Q: What does HSE06+SOC give for the junction between aluminum arsenide and GaAs0.8125Sb0.1875, (001) orientation, at the in-plane lattice constant of In0.625Ga0.375P?
A: The electron barrier from the first layer into the second is -0.162 eV, the hole barrier from the first layer into the second is -0.805 eV, the theoretical first layer's gap is 1.916 eV and the theoretical second layer's gap is 0.950 eV.

Q: What does a dielectric-dependent hybrid+SOC give for the junction between potassium niobate and PbZr0.25Hf0.75O3, (001) orientation, at the in-plane lattice constant of KNbO3?
A: The hole barrier from the first layer into the second is -0.757 eV, the theoretical first layer's gap is 2.889 eV and the theoretical second layer's gap is 2.896 eV.

Task: estimate the r²SCAN+rVV10 with HSE06 band edges result for Pd(001) on Nb2O5(110) (B-type pentoxide structure).
Answer: electron barrier 1.59 eV

Task: estimate the r²SCAN+rVV10 result for Pnma dicobalt silicide (100)/I4/mmm bismuth oxyselenide (112) (remark: this method failed a lab check: work of separation).
Answer: work of separation 2.15 J/m²

Q: What does r²SCAN+rVV10 give for antimony(0001) on top of lithium niobate-structured lithium niobate (11−20)?
A: The spacing is 2.54 Å.

Q: What does dielectric-dependent PBE0 give for a-B2O3 on an InGaP2 substrate (remark: a learned potential made the glass; this method failed its lab check)?
A: The theoretical insulator gap is 10.383 eV.

Task: estimate the r2SCAN result for the interface between Ir3Ta and a-Al2O3 (remark: a learned potential made the glass).
Answer: work function of the parted electrode 4.666 eV and unrelaxed work of separation 2.207 J/m²

Task: estimate the r2SCAN result for ZrOs on 6H-SiC(0001).
Answer: interface energy 1.95 J/m²